DFT results

According to DFT (PBEsol), K2NaAuO (potassium sodium gold oxide) in P4/mmm, tetragonal has a Debye temperature ΘD from the average sound velocity of 211.9 K.